[rev-vdW-DF2] reaction SiH3CH3* → CH3* + SiH3* on Si-terminated NiSi2(111) precovered with 5.2 CH3 per nm², lateral cell area: 1.15 nm²: C-Si distance in the transition state (breaking bond) = 2.25 Å, magnitude of the transition state's imaginary frequency (rigid slab) = 507 cm-1, net Bader charge on the adsorbate in the transition state = -0.12 e, zero-point correction to the forward barrier = -0.05 eV
[rev-vdW-DF2] reaction SiCH3* → CH3* + Si* on Sc/Si-terminated ScSi(010) (axes c < a < b): C-Si distance in the transition state (breaking bond) = 2.83 Å, magnitude of the transition state's imaginary frequency (rigid slab) = 197 cm-1, net Bader charge on the adsorbate in the transition state = -1.14 e, zero-point correction to the forward barrier = -0.08 eV